Computed values

r²SCAN+rVV10 predicts that a Mg atom (in C5H5Mg; bonded to 5 C, and to 3 O of the surface) of the adsorbed product of the step O-H* + MgCp2 → O-Mg(C5H5)* + CpH on hydroxylated wurtzite ZnO(10-10), with 3.0 terminal OH, 3.0 bridging OH and 3.0 H₂O per nm² of surface (adsorbed at a surface density of 0.75 × 10¹⁴ per cm²) (remark: the product may have lower forms) has a shortest Mg–C bond length of 2.36 angstrom, a longest Mg–C bond of 2.50 angstrom, a min. Mg-O bond length (to surface) of 1.96 angstrom, a longest adsorbate–surface Mg–O bond of 2.15 angstrom and a vertical distance above the highest heavy atom of the adsorbate-free surface of 0.4 angstrom.
r²SCAN+rVV10 gives a Mg atom (bonded to 2 C, and to 2 O of the surface) of intact adsorbed MgCp2 on bare anatase TiO2(101) (coverage 0.86 per nm²) (remark: partly dissociated, with a bond stretched by over 18%) a shortest Mg–C bond length of 2.26 angstrom, a longest Mg–C bond of 2.40 angstrom, a min. Mg-O bond length (to surface) of 1.98 angstrom, a longest adsorbate–surface Mg–O bond of 2.00 angstrom and a vertical distance above the highest heavy atom of the adsorbate-free surface of 1.1 angstrom.